Simulation summary

Q: What does harmonic transition-state theory on RPBE//rev-vdW-DF2 give for *BH2F → *BH2 + *F over Ru(0001) (remark: a bond is so stretched that an adsorbate may be little more than its pieces)?
A: The log10 of the forward rate constant in s⁻¹ (200 °C) is -3.5, the log10 of the forward rate constant in s⁻¹ (300 °C) is -0.8 and the log10 of the forward rate constant in s⁻¹ (400 °C) is 1.2.

Task: estimate the harmonic transition-state theory on r²SCAN+rVV10//rev-vdW-DF2 result for the reaction of adsorbed MoI with adsorbed H to give adsorbed Mo and adsorbed HI on the (321) surface of molybdenum (remark: the same calculation in rev-vdW-DF2 missed its lab check on barriers; no saddle, and the path may rise further).
Answer: log10 of the forward rate constant in s⁻¹ (200 °C, per site at unit coverages) -16.6, log10 of the forward rate constant in s⁻¹ (300 °C, per site at unit coverages) -11.3 and log10 of the forward rate constant in s⁻¹ (400 °C, per site at unit coverages) -7.5